DFT results

Formula & Space group & System & Method & Remark & Result \\
\hline
AlN(0001) with 75% F coverage relative to the top-layer Al sites & - & surface F atom (bonded to Al; 0.1 Å below the adsorbate-free surface's top heavy atom; one of 4 alike) beside intact adsorbed acetic acid, 1.00 nm⁻² coverage & PBEsol ΔSCF on r²SCAN+rVV10 geometries & its lab check passed, but had no case like this; the slab has an unscreened polarization field; the slab's own field lowers the top's lines by roughly 0.55 eV against the substrate's; a bond of the surface opens & F 1s core-level binding energy (CLBE, from the surface's pre-adsorption vacuum level, aligned to one measured peak) 690.41 eV \\
m-phase (P21/c) Hf$_{0.5}$Zr$_{0.5}$O$_2$(001) capacitor with Pt(110) top and bottom electrodes shorted together & - & 8 cation planes thick, ordered alloy, clamped to the polar phase's lattice, twofold axis a along the polar phase's long axis, fcc Pt strained to fit the film, abrupt single-domain model, at the wider of its two interfaces & r²SCAN+rVV10 & not checked against measurements; the electrode is strained by up to 5.7%; an electrode reconstructed & areal density of contacts between hafnium in the film and platinum in the electrode 12.6 per nm²; smallest interatomic separation between film-side Hf and electrode-side Pt 2.78 Å; average Hf(film)–Pt(electrode) contact distance 3.21 Å \\
adlayer of CoCp on Co/Si-terminated CoSi2(110) & - & supercell area of 1.62 nm² & optB88-vdW//rev-vdW-DF2 & not checked against measurements & average formation energy per adsorbate with respect to solid Co, CH$_4$ gas and H$_2$ gas, 4.3 adsorbates/nm² 5.20 eV \\
alpha-quartz silica & P3$_2$21 & defect pair of sulfur at the oxygen position and tin at the silicon position (SO–SnSi), N↑ − N↓ equivalent to 1 μB at q = +1 and 0 μB at q = 0 & DFT (r2SCAN) & this method missed its lab check & (+/0) CTL above the VBM 0.61 eV; (+/0) CTL below the CBM 6.00 eV \\